Computed values

| Crystal | Case | Functional | Remark | ¹⁷O quadrupole coupling constant (C_Q) [MHz] |
|---|---|---|---|---|
| non-crystalline In–Ga–Zn oxide with [In]:[Ga]:[Zn] = 4:1:1 | O atom (bonded to 2 In and 1 Ga at 1.87 to 2.10 Å), defect-free, quenched sample 6 | LAK on r²SCAN geometries | such values missed their lab check; a learned potential made the glass | 4.23 |
| amorphous Ga-Zn oxide (Ga:Zn = 1:5) | O atom (bonded to 1 Ga and 3 Zn at 1.82 to 2.38 Å), defect-free, quenched sample 7 | r²SCAN with semicore states | such values missed their lab check; a learned potential made the glass | 3.80 |
| amorphous oxide of Ga and Zn in the atomic ratio 5:1 | O atom (bonded to 3 Ga at 1.83 to 1.89 Å) (the lower in coupling of 2 such), defect-free, quenched sample 6 | LAK on r²SCAN geometries | such values missed their lab check; a learned potential made the glass | 5.36 |
| Ga2O3 (amorphous) | O atom (bonded to 3 Ga; 2.31 Å from the defect) at an O vacancy (charge +2; the missing O was bonded to 3 Ga; nearest metals Ga at 2.3 Å, Ga at 2.3 Å, Ga at 2.5 Å, Ga at 3.1 Å and Ga at 3.1 Å) | HSE06 on r²SCAN geometries | such values missed their lab check; a learned potential made the glass | 7.03 |
| amorphous oxide of In and Ga in the atomic ratio 2:1 | O atom (bonded to 2 In and 1 Ga at 1.81 to 2.28 Å), defect-free, quenched sample 8 | LAK on r²SCAN geometries | such values missed their lab check; a learned potential made the glass | 4.70 |
| amorphous oxide of In and Ga in the atomic ratio 1:5 | O atom (bonded to 3 Ga at 1.89 to 1.91 Å), defect-free, quenched sample 3 | LAK on r²SCAN geometries | such values missed their lab check; a learned potential made the glass | 4.83 |
| non-crystalline In–Ga–Zn oxide with [In]:[Ga]:[Zn] = 1:3:6 | O atom (bonded to 2 Ga and 2 Zn; 3.17 Å from the defect) at an O vacancy holding one H (charge +1; as H on metal; the missing O was bonded to 2 Ga and 1 Zn; nearest metals Ga at 1.8 Å, Ga at 1.8 Å, Zn at 2.6 Å, Zn at 3.2 Å and Ga at 3.4 Å) | HSE06 on r²SCAN geometries | such values missed their lab check; a learned potential made the glass | 2.42 |
| low-density a-InGaZnO4 (ρ = 5.53 g/cm³) | O atom (bonded to 1 In and 2 Ga; 2.84 Å from the defect) at interstitial H (charge +1; as a hydroxyl; nearest metals In at 2.7 Å, In at 2.8 Å, In at 3.0 Å, Ga at 3.2 Å and Ga at 3.3 Å) | LAK on r²SCAN geometries | such values missed their lab check; a learned potential made the glass; includes a lasting rearrangement of the glass | 4.85 |